First-principles data

- TiMoGeC3 (space group P3m1): DFT-r2SCAN ΔEf 0.15 eV/atom
- Nb2Ta3V (space group R-3m): DFT-HSE06 computed electronic band gap 0.00 eV
- Sr2BiNbO6 (space group C2/m): optB86b-vdW (remark: doubtful: it includes the strain energy of another functional's geometry) ΔEf -2.66 eV/atom
- YZr2Pt2Rh (space group I4mm): DFT-HSE06 DOS within ~0.4 eV of EF 0.505 states/eV per atom
- Ta2Al (space group Fmmm), in the Mo2Al lattice: DFT-PBEsol room-temperature resistivity 16.9 micro-ohm cm; vs lab value: unstrained Ta2Al (P42/mnm): resistivity 462 μΩ cm
- SrMg2Au (space group Cmcm): DFT-HSE06 (remark: without LO-TO splitting) highest optical phonon frequency at Γ 229 cm-1
- CsZnP (space group P63/mmc): DFT-PBEsol compression modulus 39 GPa
- AgCuZnSiSe4 (space group I-4): GW (G0W0@HSE06) computed min. direct gap 2.036 eV
- Y3Cu2Ag (space group P4/mmm): DFT-PBEsol product of resistivity and electron mean free path along the c direction 14.88 10⁻¹⁶ Ω m²
- K2TlAsI6 (space group R3): DFT (LDA) ΔEf -1.16 eV/atom
- Sr2Cu2ZnO2Se2 (space group I4/mmm): DFT-PBEsol min. optical phonon freq. at Γ (imag. as negative) 42.64 cm-1
- MnZnSn2O6 (space group R3): r²SCAN+rVV10 ΔEf -1.87 eV/atom
- Cd2Zn3SSe4 (space group R3m), -3% biaxial strain in the (11-20) plane: PET-OMat-S+D3(BJ) (machine-learned potential) average volume per atom 23.5 Å^3/atom
- Ir4PdPt3 (space group I4/mmm): DFT-HSE06 ΔEf 0.15 eV/atom
- Ti3HfAl8 (space group P3m1): MACE-MPA-0 (machine-learned potential) ΔEf -0.37 eV/atom
- CaNaSCl (space group R3m): rVV10 average volume per atom 24.3 Å^3/atom
- IrPtCu6 (space group P4/mmm): PET-MAD-S 1.6 (machine-learned potential) min. optical phonon freq. at Γ (imag. as negative) 92.58 cm-1
- Ta4ZrNbW2Co4 (space group Amm2), (001) plane strained biaxially by +0.75%: DFT-HSE06 DOS within ~0.4 eV of EF 0.626 states/eV per atom, energy difference ΔE with respect to the unstrained lattice 1.178 meV per atom, mean in-plane stress (negative in compression) 1.542 GPa
- Ru7Rh2 (space group P-31m): DFT-r2SCAN phonon-limited basal-plane resistivity at room temperature 13.66 micro-ohm cm, phonon-limited resistivity along the c axis at room temperature 16.55 micro-ohm cm, λep 0.711, mean free path le of conduction electrons at room temperature 4.661 nm
- La6BiAsO12 (space group R-3): SevenNet-l3i5 (machine-learned potential) compression modulus 104 GPa
- Ti2SiSn (space group I-4m2): DFT-HSE06 average volume per atom 16.6 Å^3/atom
- TiSnO4 (space group I41md): DFT (LDA) highest phonon frequency at q = 0 for the cell used in the calculation 780.9 cm-1, alloy formation enthalpy from the P42/mnm parent compounds SnO2 and TiO2 48.76 meV per atom
- Na2AgAsO4 (space group I-4): DSH computed electronic band gap 4.82 eV
- TaPd2 (space group I4/mmm): N12 (remark: without LO-TO splitting) highest optical phonon frequency at Γ 209 cm-1
- Ti3TaRu4 (space group P4/mmm): EV93 DOS within ~0.2 eV of EF 0.428 states/eV per atom
- CaBeZn2S4 (space group P3m1): DFT-HSE06 crystallographic density Dx 3.065 g/cc, average nearest-neighbor distance ⟨dNN⟩ 2.299 angstrom, cell parameter a 3.843 angstrom, lattice parameter c 13.05 angstrom, avg. NN distance at the Ca site (4 neighbors) 2.624 angstrom
- TaNb2Cr2Mo (space group Cmmm), (010) plane strained biaxially by +1.2%: AM05 DOS within ~0.2 eV of EF 0.813 states/eV per atom
- AgPdZn2 (space group P4/mmm): MS-B86bl average volume per atom 14.6 Å^3/atom
- TiPd3Au2 (space group Cmmm): BEEF-vdW average volume per atom 16.5 Å^3/atom
- TaNiCu2 (space group P4mm): DFT-PBEsol DOS within ~0.2 eV of EF 0.525 states/eV per atom, average vF 4.490 10⁵ m/s, Hill-averaged shear modulus GH 55.32 GPa, aggregate Young's modulus Y (VRH) 151.5 GPa, elastic stiffness coefficient c11 231.7 GPa, elastic stiffness coefficient c12 173.2 GPa
- RbCl2F (space group P4/mmm): DFT-PBEsol average volume per atom 26.5 Å^3/atom
- FeB-type hafnium monosilicide: MACE-MPA-0 (machine-learned potential) (remark: without LO-TO splitting) highest optical phonon frequency at Γ 358 cm-1